| formula | space group | case | theory | remark | result |
|---|---|---|---|---|---|
| WAl4 | Cm | -0.5% biaxial strain in the (010) plane | PET-OMat-S (machine-learned potential) | - | energy difference ΔE with respect to the unstrained lattice 0.496 meV per atom; half-trace of the in-plane stress tensor (compression negative) -1.134 GPa |
| TiGeO4 | P-421m | (001) biaxial strain, ε = -0.75% | CHGNet 0.3.0+D3(BJ) (machine-learned potential) | - | energy difference ΔE with respect to the unstrained lattice 1.066 meV per atom; half-trace of the in-plane stress tensor (compression negative) -2.307 GPa |
| HfSnS2Se2 | - | ultrathin sheet, uniaxial strain of -2% in the sheet plane, transverse to the shortest primitive vector | PBEsol | - | energy difference ΔE with respect to the unstrained lattice 2.854 meV per atom; 2D uniaxial stress σ (positive in tension) -0.856 N/m |
| Ga2BAs3 | P3m1 | under biaxial strain of +2% in the (0001) plane, other dimensions fixed | PBEsol | - | energy difference ΔE with respect to the unstrained lattice 9.178 meV per atom; half-trace of the in-plane stress tensor (compression negative) 3.568 GPa |
| ZnSiS3 | Cc | uniaxial [001] strain of +3%, laterally clamped | SevenNet-l3i5 (machine-learned potential) | - | energy difference ΔE with respect to the unstrained lattice 4.831 meV per atom; uniaxial stress (+ tensile, − compressive) 2.328 GPa |
| ZrNbN2 | I41/amd | (001) biaxial strain, ε = +3% | PBE | doubtful: it includes the strain energy of another functional's geometry | energy difference ΔE with respect to the unstrained lattice -1.647 meV per atom |
| W2Se3Te | - | sheet, +1.5% uniaxial strain in its plane, at right angles to a shortest lattice vector | PBEsol | - | energy difference ΔE with respect to the unstrained lattice 2.375 meV per atom; 2D uniaxial stress σ (positive in tension) 1.670 N/m |
| PbCd4S4Se | I-4m2 | (100) biaxial strain, ε = +1.5% | LDA | - | energy difference ΔE with respect to the unstrained lattice 2.774 meV per atom; half-trace of the in-plane stress tensor (compression negative) 1.220 GPa |
| PtS2 | P-3m1 | (0001) biaxial strain, ε = -0.8% | r2SCAN+D3(BJ)-ATM | doubtful: it relaxed to a cell whose proportions differ from the given one's by over 8% | energy difference ΔE with respect to the unstrained lattice 1.622 meV per atom; half-trace of the in-plane stress tensor (compression negative) -1.714 GPa |
| tetragonal BaTiO3 | P4mm | (100) biaxial strain, ε = +1.5% | LDA | - | energy difference ΔE with respect to the unstrained lattice 4.849 meV per atom; half-trace of the in-plane stress tensor (compression negative) 4.117 GPa |
| 3C-SiC | F-43m | -1% biaxial strain in the (001) plane | Tersoff (force field) | - | energy difference ΔE with respect to the unstrained lattice 2.751 meV per atom; half-trace of the in-plane stress tensor (compression negative) -4.299 GPa |
| Cu2InGaO4 | P-3m1 | (0001) biaxial strain, ε = +2.4% | PBEsol | - | energy difference ΔE with respect to the unstrained lattice 8.456 meV per atom; half-trace of the in-plane stress tensor (compression negative) 4.688 GPa |
| Rb4TiPtBr12 | P-3m1 | +1.6% biaxial strain in the (0001) plane | PBEsol | - | energy difference ΔE with respect to the unstrained lattice 1.589 meV per atom; half-trace of the in-plane stress tensor (compression negative) 0.530 GPa |
| cubic SrTiO3 | Pm-3m | +1.6% axial strain in the [110] direction | PBEsol | - | energy difference ΔE with respect to the unstrained lattice 2.605 meV per atom; uniaxial stress (+ tensile, − compressive) 4.479 GPa |
| NbS2 | - | ultrathin sheet, -1.5% in-plane biaxial strain | PET-OMAD-S (machine-learned potential) | - | energy difference ΔE with respect to the unstrained lattice 4.201 meV per atom; mean in-plane 2D stress (positive = tensile) -1.463 N/m |
| Al2O3 | Pna21 | (010) biaxial strain, ε = +1.2% | rigid-ion Morse (force field) | - | energy difference ΔE with respect to the unstrained lattice 3.199 meV per atom; half-trace of the in-plane stress tensor (compression negative) 4.885 GPa |